We ran RPBE-D3//r²SCAN+rVV10 on SiH2Cl2 adsorbed on hydroxylated monoclinic ZrO2(-111), with 4.5 bridging OH per nm² (coverage 0.75 per nm², intact) (remark: not checked against measurements; at best metastable, as a reacted form is lower in r2SCAN+rVV10; a bond of the surface opens) and found that its adsorption energy (negative if bound) is -1.36 eV.
We ran r²SCAN+rVV10//rev-vdW-DF2 on the reaction Ru(C2H4)Cp(CO)2* → RuCp(CO)2* + C2H4* on Ru(10-15) (remark: this method puts whole depositions too far uphill) and found that its reaction energy (each species adsorbed separately) is -0.63 eV.
We ran transition-state theory on CCSD(T)//PBE0-D3(BJ) on the gas-phase reaction ReO3Me + HF → ReO3F + CH4 (remark: not checked against measurements; the barrier from the reactants' complex may be much higher) and found that its log10 of the rate per molecule in s⁻¹ under 100 Pa of the co-reactant (200 °C) is -12.8, its log10 of the rate per molecule in s⁻¹ under 100 Pa of the co-reactant (300 °C) is -10.1 and its log10 of the rate per molecule in s⁻¹ under 100 Pa of the co-reactant (400 °C) is -8.2.
We ran PBEsol on HSE06 geometries on the Fe_i–B_Si complex in Si (charge +1, spin 2, about Cs symmetry, nucleus: Si with 1 B at 2.10 Å and 3 Si at 2.39 Å, 4.27 Å from the atom with the most spin) (remark: the isotropic part lacks core polarization) and found that its isotropic ²⁹Si hyperfine coupling a is -8.16 MHz and its axial ²⁹Si hyperfine coupling b (A∥ = a + 2b) is -1.13 MHz.